Computed values

According to r2SCAN+rVV10, the band of the O-H stretch of weakly hydrogen-bonded OH bonded to Si (the higher in wavenumber of 2 such; one mode per cell) at the reacting site before the step O-HfI3* + NH3 → O-HfI2(NH2)* + HI (earlier: HfI4 binds at O-H and loses I as HI) on hydroxylated α-cristobalite SiO2(101) (single silanols, 4.9 OH/nm²) (simulation cell of 1.6 nm²) (remark: such values missed their lab check in r2SCAN+rVV10; rough for a hydrogen-bonded group) has an anharmonic frequency (Morse estimate) of 3590 cm⁻¹.
According to r2SCAN+rVV10, the band of the O-H stretch of weakly hydrogen-bonded OH bonded to Si (one mode per cell) on amorphous Si2N2O surface carrying 1.7 × 10¹⁴ NH2, 3.4 × 10¹⁴ OH and 3.4 × 10¹⁴ NH per cm² (simulation cell of 1.2 nm²) (remark: such values missed their lab check in r2SCAN+rVV10; one small patch, and a learned potential made the glass; rough for a hydrogen-bonded group) has an anharmonic frequency (Morse estimate) of 3555 cm⁻¹.
At the r2SCAN+rVV10 level, the band of the O-H stretch of hydrogen-bonded OH bonded to Si (the higher in wavenumber of 2 such; 2 modes per cell) at the reacting site after the step O-H* + Hf(NMe2)4 → O-Hf(NMe2)3* + HNMe2 on (0001)-oriented β-Si3N4 with 6.0 OH and 6.0 NH surface species per nm² (simulation cell of 1.5 nm²) (remark: such values missed their lab check in r2SCAN+rVV10; the product may have lower forms; rough for a hydrogen-bonded group) shows an anharmonic frequency (Morse estimate) of 3298 cm⁻¹.
According to r2SCAN+rVV10, the band of the O-H stretch of hydrogen-bonded OH bonded to Hf and In (one mode per cell) at the reacting site before the step O-H* + O-HfCl3* → (O)2HfCl2* + HCl (earlier: HfCl4 binds at O-H and loses Cl as HCl) on amorphous InGaZnO4 with 6.9 OH/nm² (simulation cell of 1.2 nm²) (remark: such values missed their lab check in r2SCAN+rVV10; one small patch, and a learned potential made the glass; rough for a hydrogen-bonded group) has an anharmonic frequency (Morse estimate) of 2678 cm⁻¹.